First-principles data

crystal, space group, system, theory, remark, result
carborundum (SiC), P6_3mc, "H_i at the (0001) double Shockley stacking fault (2SSF) of type (6,2), 4H, Zhdanov symbol read toward the Si-face, q = +1, referenced to its lowest-energy site in bulk on the low-energy side of the polar stacking fault", HSE06 on r²SCAN geometries (VASP), not checked against measurements; a relaxation didn't converge; uncertain by about 0.01 eV from the potential step across the fault, "E_site (2.2 Å from the fault midplane toward the anion face, neighbors: 1 C) 0.077 eV; E_site (4.8 Å from the fault midplane toward the anion face, neighbors: 1 C) 0.001 eV"
germanium (Ge), Fd-3m, "N_Ge at the ESF on the (111) plane, q = 0, with its own carrier (heavy-doping limit), referenced to the same site in the bulk", HSE06 on r²SCAN geometries (VASP), not checked against measurements; the cell has little or no gap, "site energy at 1.2 Å from the fault center (cubic stacking) -0.039 eV; E_seg (hexagonal stacking, 2.0 Å from the fault midplane) -0.021 eV; site energy at 5.3 Å from the fault center (cubic stacking) -0.050 eV"